Computed values

Crystal	Space group	System	Theory	Remark	Result
AlIrMo₂Ru₄	R3̄m	-	DFT-r2SCAN	-	density of states within about 0.2 eV of the Fermi level 0.258 states/eV per atom
ScRhSi	P-62m	-	HSEsol	-	density of states within about 0.2 eV of the Fermi level 0.248 states/eV per atom
MnFe2ZnN	P4/mmm	-	DFT-r2SCAN	-	density of states within about 0.2 eV of the Fermi level 0.463 states/eV per atom; spin polarisation near the Fermi level -66.65 %; largest spin moment on one atom 3.222 μB
MoCoRh5In	Pmmm	-	DFT-PBEsol	-	density of states within about 0.2 eV of the Fermi level 0.847 states/eV per atom; spin polarisation near the Fermi level -13.65 %; shear modulus (Hill average) 129.9 GPa; Young's modulus (Hill average) 331.6 GPa; largest spin moment on one atom 0.569 μB; Poisson's ratio (Hill average) 0.276
AgAuBa₂P₂	P6̄m2	on the lattice of Ba2AgAuAs2	r2SCAN+SOC	-	density of states within about 0.2 eV of the Fermi level 0.022 states/eV per atom
C₄MoSi₂W	P3m1	+2% uniaxial strain along [0001]	DFT-PBEsol	-	density of states within about 0.2 eV of the Fermi level 0.425 states/eV per atom; energy relative to the unstrained cell 5.862 meV/atom; uniaxial stress, positive in tension 8.218 GPa
Nb₂Ti	Cmcm	-	DFT-r2SCAN	-	density of states within about 0.2 eV of the Fermi level 1.397 states/eV per atom
GaPdRh₂	I4/mmm	-	PBEsol+SOC	-	density of states within about 0.2 eV of the Fermi level 1.263 states/eV per atom; mean Fermi velocity 2.147 10⁵ m/s
In₂Se₄Sn	R3̄m	-	DFT-r2SCAN	-	density of states within about 0.2 eV of the Fermi level 0.069 states/eV per atom
BiHf₂Nb	P4/mmm	on the lattice of Hf2NbSb	DFT-PBEsol	-	density of states within about 0.2 eV of the Fermi level 0.604 states/eV per atom; mean Fermi velocity 4.547 10⁵ m/s
LaRuZn	P-6m2	-	WC	-	density of states within about 0.2 eV of the Fermi level 0.621 states/eV per atom
CdGaIr₂	P4/mmm	-	DFT-r2SCAN	-	density of states within about 0.2 eV of the Fermi level 0.275 states/eV per atom; mean Fermi velocity 8.358 10⁵ m/s
TaW2MoAs4	Pmm2	-	DFT-HSE06	-	density of states within about 0.2 eV of the Fermi level 0.415 states/eV per atom
Mo₂NiRu	P4/mmm	-	DFT-HSE06	-	density of states within about 0.2 eV of the Fermi level 0.436 states/eV per atom; mean Fermi velocity 7.589 10⁵ m/s
AlRu₇	Fmm2	-	BLYP	-	density of states within about 0.2 eV of the Fermi level 0.967 states/eV per atom
Ca₂MgNSn	P4/mmm	-	DFT-PBEsol	doubtful	density of states within about 0.2 eV of the Fermi level 0.458 states/eV per atom
RhSn2	I4/mcm	+2% biaxial strain in the (001) plane	AM05	-	density of states within about 0.2 eV of the Fermi level 0.390 states/eV per atom; mean in-plane stress, positive in tension 4.712 GPa
Hf₂PtV₃	R3̄m	-1.5% uniaxial strain along [0001]	OFR2	-	density of states within about 0.2 eV of the Fermi level 0.826 states/eV per atom; energy relative to the unstrained cell 3.019 meV/atom; uniaxial stress, positive in tension -3.630 GPa
Mg3YAu4	P4/mmm	-	DFT (LDA)	-	density of states within about 0.2 eV of the Fermi level 0.422 states/eV per atom
Cu₃Ga₂Y	Cmmm	on the lattice of YCu3Al2	DFT-r2SCAN	-	density of states within about 0.2 eV of the Fermi level 0.337 states/eV per atom; Drude plasma energy (mean over directions) 5.861 eV; resistivity times mean free path, ρλ (mean over directions) 11.57 10⁻¹⁶ Ω m²
ordered Mg₀.₅Zn₀.₅Ti	P4mm	on the lattice of MgSc2Zn	DFT-PBEsol	-	density of states within about 0.2 eV of the Fermi level 0.886 states/eV per atom; mean Fermi velocity 2.560 10⁵ m/s; Drude plasma energy (mean over directions) 3.195 eV; Drude plasma energy (in the basal plane) 2.975 eV; Drude plasma energy (along c) 3.595 eV; resistivity times mean free path, ρλ (mean over directions) 15.82 10⁻¹⁶ Ω m²
V4Ga2CN	P-3m1	-	HSE12s	doubtful: the average over energy may be far from the value at the Fermi level itself, and can even change the other way	density of states within about 0.2 eV of the Fermi level 0.406 states/eV per atom
SSeV	P6₃mc	-	HSE06+D3(BJ)	-	density of states within about 0.2 eV of the Fermi level 0.114 states/eV per atom; spin polarisation near the Fermi level 83.99 %; largest spin moment on one atom 1.283 μB
AgPd₅Te	P4/mmm	-	DFT-r2SCAN	doubtful: two programs disagree under PBEsol	density of states within about 0.2 eV of the Fermi level 0.435 states/eV per atom